- Gd2IrPb (P4/mmm): r2SCAN ρ × λ (worst axis) 67.0 ×10⁻¹⁶ Ω m²
- La6Bi2AsTe3 (C2/m): r²SCAN+rVV10 ρ × λ (worst axis) 39.9 ×10⁻¹⁶ Ω m²
- BaAu6Ga2Ge2 (P-1): r2SCAN ρ × λ (worst axis) 28.2 ×10⁻¹⁶ Ω m²
- Ir7Zn5B3 (Pmma): r2SCAN ρ × λ (worst axis) 47.7 ×10⁻¹⁶ Ω m²
- HfTi2Se4 (C2/m): r2SCAN ρ × λ (worst axis) 201 ×10⁻¹⁶ Ω m²
- Mg5Pd6Ga (Immm): r2SCAN ρ × λ (worst axis) 10.9 ×10⁻¹⁶ Ω m²
- Sr3Ag7Zn2 (R-3m): r2SCAN ρ × λ (worst axis) 22.3 ×10⁻¹⁶ Ω m²
- Nb2NiSe6 (C2/m): r²SCAN+rVV10 ρ × λ (worst axis) 865 ×10⁻¹⁶ Ω m²
- Zr2TcTl (P4/mmm): r2SCAN ρ × λ (worst axis) 28.2 ×10⁻¹⁶ Ω m²
- Ni5ZnS (P4/mmm): r2SCAN ρ × λ (worst axis) 32.8 ×10⁻¹⁶ Ω m²
- Ti4PdC2 (Cmcm): r2SCAN ρ × λ (worst axis) 40.1 ×10⁻¹⁶ Ω m²
- NiPtZn2 (Pmmn): r2SCAN ρ × λ (worst axis) 14.9 ×10⁻¹⁶ Ω m²